DFT results

At the r2SCAN level, Si₃₉BC₃₉As (space group #1) shows a r2SCAN-calculated ε_inf of 6.75. At the r2SCAN level, Ta2NbC3 (space group Immm) shows an enthalpy of formation of -0.67 eV/atom. According to r2SCAN, the (210) surface of Ta2Co2AlGe (space group P-4m2) has an E_surf of 2.33 J/m². According to r2SCAN, Ti₅Os₂O₂ (space group #123) has a V/N of 12.7 A^3/atom. According to r2SCAN, Ni₃InAs (space group #57) has a net spin moment of 0.00 Bohr magnetons per atom. According to HSE06, Mn₂GaCr₃S₈ (space group #166) has a computed E_gap of 1.80 eV. According to PBEsol, MnSi₂ (space group #139) has a net spin moment of 0.00 Bohr magnetons per atom. At the r2SCAN+rVV10 level, KRh6Ga4Te2 (space group P4/mmm) shows a shear modulus of 38 GPa and an E-modulus of 98 GPa. According to r2SCAN+U, K₃Mo₄O₁₂ (space group #12) has a B0 of 29 GPa. At the r2SCAN level, La₂AcNi₆B₆C₃ (space group #71) shows a V/N of 11.9 A^3/atom. At the r2SCAN level, Mg₂AgIn (space group #123) shows a B0 of 54 GPa. At the r2SCAN level, a (0001) slab of Ag₇Au₂ (space group #162) shows an E_surf of 0.90 J/m². According to an estimate of Ce³⁺'s light (r2SCAN+U ΔSCF and a learned potential's force constants), BaCaSiO₄ (space group #143) (remark: in a strongly distorted host) has a predicted Stokes shift ΔS of the Ce³⁺ activator of 0.30 eV and an estimated spectral width of each of the two luminescence bands of trivalent cerium at 300 K of 222 meV. At the r2SCAN level, the (001) surface of Ag2BiIF4 (space group P4/mmm) shows an ionization potential (IP) of 5.60 eV. At the r2SCAN+rVV10 level, ordered CuAl₅Te₀.₂S₇.₈ (space group #1) shows an enthalpy of formation of -1.14 eV/atom. At the r2SCAN level, PbTa₇O₁₉ (space group #5) shows a net spin moment of 0.00 Bohr magnetons per atom.